First-principles data

ZB GaAs, W atom occupying a Ga lattice site, charge +1, spin 1, about Td symmetry, nucleus: As with 1 W at 2.46 Å and 3 Ga at 2.49 Å, 2.46 Å from the atom with the most spin, mean of 4 alike
functional: DD-PBE0 on HSE06 geometries
quadrupole coupling eQVzz/h of ⁷⁵As: -50.1 MHz
net spin on the atom (in its Voronoi cell): 0.009 electrons

4H-SiC [P63mc, No. 186], complex formed by a Mg atom occupying a Si lattice site and an As atom occupying a Si lattice site, 4H polytype, charge +1, spin 1, on the hexagonal site of Si and the quasi-cubic site of Si, about Cs symmetry, nucleus: As with 4 C at 1.87 to 1.94 Å, part of the defect, 5.0 Å from the atom with the most spin
functional: DFT-HSE06
quadrupole coupling eQVzz/h of ⁷⁵As: -35.0 MHz
field-gradient asymmetry η: 0.11
net spin on the atom (in its Voronoi cell): 0.001 electrons
net p spin on the atom (in its PAW sphere): 0.001 electrons